Calculated properties

Within revTPSS, NbZrPb2O6 (space group P4/mmm) (external pressure of 9 GPa) is found to have an electronic DOS g(EF) of 0.377 states/eV per atom.
Ga2Ca (space group P6/mmm) was studied in PBEsol, where its electronic DOS g(EF) equals 0.424 states/eV per atom and its mean carrier speed at the Fermi energy equals 7.327 10⁵ m/s.
rocksalt ScP (space group Fm-3m) was studied in PBE, where its electronic DOS g(EF) equals 0.125 states/eV per atom.
Within PBEsol, CaF2-type NiSi2 is found to have an electronic DOS g(EF) of 0.290 states/eV per atom, a mean carrier speed at the Fermi energy of 6.640 10⁵ m/s, a modulus of rigidity (Hill average) of 52.69 GPa, a VRH Young's modulus of 142.4 GPa, a C11 of 200.0 GPa and a C12 of 139.2 GPa.
A sheet of Ga2Se2Te (on the lattice of Sb2Se2Te) was studied in PBE, where its electronic DOS g(EF) equals 0.573 states/eV per atom.
Within PBE, TaAlB4 (space group Pmmm) is found to have an electronic DOS g(EF) of 0.210 states/eV per atom, a modulus of rigidity (Hill average) of 137.5 GPa and a VRH Young's modulus of 347.1 GPa.
Within r2SCAN, Nb2SeC (space group Imm2) is found to have an electronic DOS g(EF) of 0.194 states/eV per atom and a mean carrier speed at the Fermi energy of 3.888 10⁵ m/s.
Within r2SCAN, VB (space group Fm-3m) is found to have an electronic DOS g(EF) of 0.216 states/eV per atom and a mean carrier speed at the Fermi energy of 4.461 10⁵ m/s.
Mo3W2N5 (space group P-6m2) (+0.8% axial strain in the [0001] direction) was studied in r2SCAN+rVV10 (remark: doubtful), where its electronic DOS g(EF) equals 0.590 states/eV per atom.
Within rev-vdW-DF2, ReTe2 (space group P63/mmc) is found to have an electronic DOS g(EF) of 0.906 states/eV per atom and an energy relative to the R3m phase of 0.19 meV/atom.
Within LAK, In2SbBi (space group P4mm) (external pressure of 3 GPa) (remark: doubtful) is found to have an electronic DOS g(EF) of 0.289 states/eV per atom and a mean carrier speed at the Fermi energy of 7.555 10⁵ m/s.
GeSe (space group P63/mmc) was studied in LDA, where its electronic DOS g(EF) equals 0.187 states/eV per atom, its mean carrier speed at the Fermi energy equals 6.739 10⁵ m/s and its ΔE relative to the B1 phase equals 81.91 meV/atom.